Calculated properties

Task: estimate the r2SCAN result for O vacancy with added S near the amorphous HfO$_2$/amorphous In$_3$GaZn$_2$O$_8$ interface (z = 0.1 Å into amorphous HfO$_2$, with z = 0 at interface 1) (remark: one site in one model; a metastable level in HSE06; the glass itself may hold the carrier; the defect moves or rebonds away from this site; includes a wider rearrangement of the stack; the same calculation in HSE06 missed its lab check).
Answer: transition level above valence band of amorphous In3GaZn2O8 (+6/+5) 1.13 eV